| formula | space group | system | method | remark | result |
|---|---|---|---|---|---|
| platinum monogermanide | C222₁ | - | r2SCAN meta-GGA | - | energy above competing phases 29 meV/atom; states at Fermi level 0.36 per eV per atom |
| BaFe2(P2O7)2 | P-1 | - | HSE06 hybrid DFT | - | energy of formation -2.38 eV per atom |
| τ1-Fe₃Al₃Si₂ | - | (101̄) face | r2SCAN meta-GGA | on (10−1), N next to Al, H to Fe | energy of NH3's fragments side by side in r2SCAN -1.39 eV |
| Sr₅W₃O₁₄ | Aea2 | - | HSE06 hybrid DFT | - | calculated band gap 3.84 eV |